{"compound": "thermal ALD of Mo on Mo(110) using MoO₂F₂ followed by AlH₃(N(CH₃)₃)", "system": "doses: 10 Pa for 2 s then 100 Pa for 10 s, with 5 s purges", "method": "a mean-field microkinetic model on rev-vdW-DF2 (worse than guessing on published processes)", "remark": "this model missed its lab check; saturation is unsure, as dense layers rebuild the surface; the cycles deposit an excess of the co-reactant's metal, with solid Al2O3 favoured; the co-reactant alone keeps depositing its own metal; not yet steady", "net Mo growth per cycle at 300 °C [atoms/nm²]": 0.00, "net Mo growth per cycle at 400 °C [atoms/nm²]": 0.00}
{"compound": "Al4Sb3As", "space_group": "P-43m", "system": "Cr on Al's site, an ordered alloy", "method": "DD-RSH-CAM", "nearest-neighbour Cr–As distance, charge state 0 [Å]": 2.54, "off-center displacement of Cr (charge state 0) [Å]": 0.21, "nearest-neighbour Cr–As distance, charge state -1 [Å]": 2.57, "off-center displacement of Cr (charge state -1) [Å]": 0.18}
{"compound": "a 4-atom Nb cluster on bare GaAs(110)", "system": "unreacted with the surface", "method": "HSE06+D3(BJ)//r2SCAN+rVV10", "remark": "the same calculation in r2SCAN+rVV10 missed its lab check; a much lower form counts as reacted only by a slightly stretched bond; a larger cell may hold a lower, longer shape; rests on an intact structure that is metastable against reacting with the surface; the flat form isn't level", "ΔE(upright or heaped − flat-lying) [eV]": 0.59}
{"compound": "TiF adsorbed on Al-terminated γ-TiAl(110) precovered with 17.5 Al per nm²", "system": "1.37 nm² surface supercell", "method": "optB88-vdW//rev-vdW-DF2", "remark": "the same calculation in rev-vdW-DF2 missed its lab check on clean surfaces", "formation energy relative to Ti(s), HF(g) and H₂(g) [eV]": -1.72, "weakening of adsorption relative to the clean surface (positive if weaker) [eV]": 0.02}
{"compound": "wurtzite ZnO(101̄0) bearing 11.9 F per nm² after fluorination", "system": "surface Zn atom (bonded to O and 2 F, and to O of the adsorbate; 0.9 Å below the adsorbate-free surface's top heavy atom) beside intact adsorbed EtOH, areal coverage of 0.75 per square nanometer", "method": "r2SCAN on r2SCAN+rVV10 geometries", "remark": "the surface is metastable, as it has a lower form", "Zn Bader charge (ground state) [e]": 1.41, "Q_Bader of Zn (final state, incl. core-hole charge) [e]": 2.01}
{"compound": "reaction Ni(iPr-dad)2* → Ni(iPr-dad)* + iPr-dad* on Ni/Si-terminated NiSi(010) (axes b < a < c)", "system": "iPr-dad: 1,4-diisopropyl-1,4-diazabutadiene", "method": "r2SCAN+rVV10//rev-vdW-DF2", "remark": "this method puts whole depositions too far uphill; the surface itself rearranges", "surface reaction energy ΔE, each adsorbate in its own cell [eV]": -2.85}
{"compound": "monoclinic HfO₂", "system": "nearest-neighbor C_O–Ti_Hf pair, -1 charge state, spin-1/2, at the O site with 4 Hf neighbors at an average distance of 2.20 Å, near-C1 symmetry", "method": "HSE06", "remark": "this charge is never the stable one", "total carbon spin population [electrons]": 0.71, "total hafnium spin population [electrons]": 0.12, "total oxygen spin population [electrons]": 0.20, "total titanium spin population [electrons]": -0.03}
{"compound": "indium zinc oxide (amorphous, 1 In per 1 Zn)", "system": "O atom (bonded to 2 In and 1 Zn at 1.95 to 2.09 Å), pristine, quenched model 7", "method": "r²SCAN", "remark": "such values missed their lab check; a learned potential made the glass", "¹⁷O C_Q [MHz]": 4.25, "electric field gradient asymmetry parameter": 0.62}
{"compound": "cubic Mg1 Se4 Zn3", "space_group": "P4̄3m, No. 215", "system": "Pd_Mg center, ordered phase of the alloy, optimal growth conditions for incorporation, chemical potentials of -0.17 eV (Pd) and -2.34 eV (Mg) relative to their elemental references", "method": "r2SCAN with HSE06 band edges", "remark": "not checked against measurements", "defect formation energy at the valence band maximum (q = +1) [eV]": 0.79, "defect formation energy at the valence band maximum (q = 0) [eV]": 1.55, "defect formation energy at the valence band maximum (q = -1) [eV]": 3.14, "defect formation energy at the valence band maximum (q = -2) [eV]": 5.79, "formation energy with the Fermi level at midgap [eV]": 1.55}
{"compound": "SiO₂(101) (α-cristobalite, 4.9 single silanols/nm²)", "system": "reaction O-SiHCl2* + H2O → O-SiCl2(OH)* + H2 (co-reactant's ligand exchange; following O-H* + SiHCl3 → O-SiHCl2* + HCl; the grafted Si is bonded to one O of the surface), 1.63 nm² surface cell", "method": "RPBE//r2SCAN+rVV10", "remark": "r2SCAN+rVV10 missed its lab check on barriers", "E_act (adsorbed reactants → TS) [eV]": 1.64, "ΔE‡ relative to separated reactants [eV]": 1.27, "back-reaction barrier from the surface-bound products [eV]": 2.15}
{"compound": "cubic C1 Nb1", "space_group": "Fm3̄m, No. 225", "system": "B interstitial migration, B₂H₆ and H₂ partial pressures of 1 bar each, dilute-solution approximation, compound formation neglected", "method": "PBEsol + harmonic transition-state theory on rescaled r2SCAN geometries and vibrations", "remark": "not checked against measurements; the defect's cell may have distorted, which slightly raises its energy", "log10 permeability in atoms/(m·s) at 100 °C": -33.2, "log10 permeability in atoms/(m·s) at 400 °C": -6.1, "log10 permeability in atoms/(m·s) at 800 °C": 6.6}
{"compound": "amorphous InGaZnO₄ quenched at 3 K/ps", "system": "O atom (bonded to 1 In, 1 Ga and 1 Zn; 3.05 Å from the defect) at an O vacancy (charge 0; the missing O was bonded to 2 In and 2 Zn; nearest metals In at 1.9 Å, In at 1.9 Å, Zn at 2.2 Å, Zn at 2.3 Å and Ga at 3.4 Å)", "method": "LAK on r2SCAN geometries", "remark": "such values missed their lab check; a learned potential made the glass", "¹⁷O C_Q [MHz]": 4.40}
{"compound": "amorphous In2O3", "system": "O atom (bonded to 4 In; 3.20 Å from the defect) at an O vacancy holding two H (charge +2; as one H on metal and a hydroxyl; the missing O was bonded to 4 In; nearest metals In at 2.1 Å, In at 2.1 Å, In at 2.4 Å, In at 2.6 Å and In at 3.5 Å)", "method": "LAK on r2SCAN geometries", "remark": "such values missed their lab check; a learned potential made the glass", "¹⁷O C_Q [MHz]": -2.32}
{"compound": "amorphous 1:4:1 indium-gallium-zinc oxide", "system": "Ga atom (bonded to 5 O; 2.88 Å from the defect) at interstitial H (charge -1; as a hydroxyl; nearest metals Ga at 2.5 Å, Ga at 2.5 Å, Ga at 2.7 Å, Ga at 2.9 Å and Zn at 2.9 Å)", "method": "HSE06 on r2SCAN geometries", "remark": "such values missed their lab check; a learned potential made the glass; metals trap two of the electrons, and in HSE06 such forms are almost never as stable as charge +1; includes a lasting rearrangement of the glass", "⁷¹Ga C_Q [MHz]": 15.4}
{"compound": "gallium zinc oxide (amorphous, 5 Ga per 1 Zn)", "system": "O atom (bonded to 4 Ga at 1.87 to 2.20 Å), pristine, quenched model 4", "method": "r²SCAN", "remark": "such values missed their lab check; a learned potential made the glass; the sign means little, as η is near 1", "¹⁷O C_Q [MHz]": -3.05, "electric field gradient asymmetry parameter": 0.99}
{"compound": "gallium zinc oxide (amorphous, 1 Ga per 5 Zn)", "system": "Zn atom (neighbours O at 1.97, 1.97 and 2.03 Å; H at 1.61 Å; nearest metal Zn at 2.76 Å; 1.61 Å from the defect) at interstitial H (charge -1; as H on metal; nearest metals Zn at 1.6 Å, Zn at 1.7 Å, Ga at 3.3 Å, Zn at 3.4 Å and Zn at 3.5 Å)", "method": "LAK ΔSCF on r2SCAN geometries", "remark": "not checked against measurements; a learned potential made the glass; usually not the lowest form at this charge; includes a lasting rearrangement of the glass; without the cell's charged background, about 0.2 eV higher per unit of positive charge", "Zn 2p core-level binding energy shift relative to the Zn average in the defect-free film [eV]": 0.04}
{"compound": "atomic I adsorbed on Ir(111) precovered with 1.9 (EtCp) per nm²", "system": "1.61 nm² cell", "method": "optB88-vdW//rev-vdW-DF2", "remark": "the same calculation in rev-vdW-DF2 missed its lab check on clean surfaces; the clean surface's cell may differ in width", "weakening of adsorption relative to the clean surface (positive if weaker) [eV]": 0.21}
{"compound": "orthorhombic N2 O1 Si2", "space_group": "Cmc2₁, No. 36", "system": "nearest-neighbor B_Si–C_N pair, charge -1, spin 1/2, about C1 symmetry, nucleus: N with 3 Si at 1.72 to 1.73 Å, 2.83 Å from the atom with the most spin", "method": "HSE06", "smallest-magnitude principal value of the ¹⁴N hyperfine tensor [MHz]": 6.36, "¹⁴N HFC principal value Aii (second largest in magnitude) [MHz]": 6.42, "largest-magnitude principal value of the ¹⁴N hyperfine tensor [MHz]": 10.6, "core-polarization contribution to the ¹⁴N isotropic hyperfine coupling constant [MHz]": -1.16}
{"compound": "interstitially incorporated Li in amorphous Ti₃₅Al₁₅N₅₀", "system": "geometry-optimized from the largest cavities, site average", "method": "r²SCAN", "remark": "a learned potential made the glass", "QTAIM charge of Li at the equilibrium position [e]": 0.87, "Bader atomic volume of Li in the relaxed resting position [Å3]": 3.1, "magnetic moment of Li at its equilibrium site [μ_B]": 0, "distance from Li to its nearest neighbor at rest [Å]": 2.01}
{"compound": "C₂H₃O₃⁻ binding to [Ce(H₂O)₈]³⁺ in water (giving [Ce(C₂H₃O₃)(H₂O)₇]²⁺ + H₂O)", "system": "ligand, in any protonation state: glycolate", "method": "r2SCAN-D4/SMD//B3LYP-D4 with 12 explicit outer waters", "remark": "the same calculation in ωB97M-V/SMD missed its lab check; the method's mean absolute error on like measurements is 2.9 log units; Ce's f orbital was held fixed, which can move it by several kJ/mol", "log10 K_assoc at T = 25 °C": 3.1}
{"compound": "ZnEt2 adsorbed on TiN(111), with a full layer of F in the places of the next N", "system": "non-dissociative adsorption, θ = 1.08 nm⁻²", "method": "r2SCAN+rVV10", "remark": "an idealized termination", "substrate deformation energy E_def,sub [eV]": 0.01, "energy cost of distorting the adsorbate from its free geometry to its adsorbed geometry [eV]": 0.01, "interaction energy (E_int) of the distorted fragments, adsorbate and surface [eV]": -0.48, "E_ads,nl (nonlocal dispersion part of the adsorption energy) [eV]": -0.37}
{"compound": "O vacancy with 2 N in place of 2 O beside it near the interface of amorphous Al₂O₃ on amorphous InGaZnO₄", "system": "0.4 Å into the a-Al₂O₃ from interface 2", "method": "HSE06", "remark": "one site in one model; involves a charge at which two N have bonded as N2 or its anion", "net magnetic moment (spin only) in charge state +6 [μ_B]": 0.00}
{"compound": "Fe/Ti(0001) (single adatom, B step, triangular microfacet)", "method": "transition-state theory on r2SCAN+rVV10 with PBEsol's prefactor", "remark": "this method missed its lab check on barriers; the adatom is metastable, as it's lower once it enters or rearranges the surface; functionals disagree on its spin", "rate constant k(25 °C) per path for descent of the step by hopping [s⁻¹]": 3.9e-11, "rate constant k(100 °C) per path for descent of the step by hopping [s⁻¹]": 1.5e-06, "rate constant k(250 °C) per path for descent of the step by hopping [s⁻¹]": 0.26, "rate constant k(400 °C) per path for descent of the step by hopping [s⁻¹]": 200}
{"compound": "a single Pt adatom on W(100)", "method": "transition-state theory on RPBE with r2SCAN+rVV10's prefactor", "remark": "the same calculation in r2SCAN+rVV10 missed its lab check on barriers", "surface-diffusion hop rate per path, lowest-barrier direction, 25 °C [s⁻¹]": 9.1, "surface-diffusion hop rate per path, lowest-barrier direction, 100 °C [s⁻¹]": 1600, "surface-diffusion hop rate per path, lowest-barrier direction, 250 °C [s⁻¹]": 610000, "surface-diffusion hop rate per path, lowest-barrier direction, 400 °C [s⁻¹]": 1.6e+07}
{"compound": "gas-phase dissociative electron attachment e⁻ + YCp2Br → YCp2⁻ + Br", "method": "r2SCAN-D4//ωB97X-D3(BJ)", "remark": "not checked against measurements", "Eth (thermochemical, 0 K) [eV]": 4.44}
{"compound": "Ti5Si3", "space_group": "P63/mcm", "system": "Ge on Ti's site, the lowest of the inequivalent sites, rich limits set by the pure elements or spontaneous vacancies, ignoring other compounds", "method": "RPBE on r2SCAN geometries", "remark": "not checked against measurements", "heat of solution of bulk germanium at the Ti-rich limit [eV]": 2.09, "heat of solution of bulk germanium at the Si-rich limit [eV]": 0.89}
{"compound": "aluminum vacancy near the Al₂O₃/Al₀.₂₅Ga₀.₇₅N(0001) interface", "system": "4.1 Å inside Al₀.₂₅Ga₀.₇₅N from its N-polar (0001̄) interface with Al₂O₃ (interface 2), bonded to 4 N", "method": "HSE06", "remark": "one site in one model; this method missed its lab check", "ET,vert(-1→-2) − EV(Al₀.₂₅Ga₀.₇₅N) [eV]": 2.68, "lattice relaxation energy following the vertical -1 → -2 transition [eV]": 0.69, "ET,vert(-2→-1) − EV(Al₀.₂₅Ga₀.₇₅N) [eV]": 1.37, "lattice relaxation energy following the vertical -2 → -1 transition [eV]": 0.62, "total mass-weighted displacement, -1/-2 [amu^½ Å]": 1.9}
{"compound": "Co(CH₂CCH₂)(CO)* dissociation into Co(CO)* and CH₂CCH₂* on Co(0001)", "method": "rev-vdW-DF2", "remark": "this method puts whole depositions too far uphill; a ligand is bound by another atom than usual; the program warned about an electronic state", "surface reaction energy ΔE, each adsorbate in its own cell [eV]": 0.64}
{"compound": "reaction AlCpCl* → AlCl* + (Cp)* on Al/Cu-terminated θ-CuAl2(101)", "method": "RPBE//rev-vdW-DF2", "transition-state energy relative to the adsorbed reactant [eV]": 0.40}
{"compound": "uncovered (0001) face of ruthenium", "system": "band of the skeletal bend at Ti bonded to three N and three Ru (one mode per cell) at the reacting site after the step Ti(NMe2)4 → Ti(NMe2)3* + NMe2*, 1.0 nm² supercell", "method": "r2SCAN+rVV10", "remark": "not checked against measurements; the product may have lower forms", "IIR per cell (E ⊥ surface) [km/mol]": 0.7}
{"compound": "AlH(CH₃)₂(ad) → Al(CH₃)₂(ad) + H(ad) on Al/Co-terminated CoAl(110) precovered with CH₃ at 6.6 × 10¹⁴ cm⁻²", "system": "0.91 nm² surface supercell", "method": "harmonic transition-state theory on RPBE//rev-vdW-DF2", "remark": "the layer rearranges into a higher form than its reference, and a lower one may exist", "log10 kf(200 °C) in s⁻¹": 12.4, "log10 kf(300 °C) in s⁻¹": 12.4, "log10 kf(400 °C) in s⁻¹": 12.4}
{"compound": "Mg1 O1", "system": "Sc_Mg center, charge 0, spin 1/2, about D4h symmetry", "method": "HSE06", "total magnesium spin population [electrons]": 0.07, "total oxygen spin population [electrons]": 0.18, "total scandium spin population [electrons]": 0.75}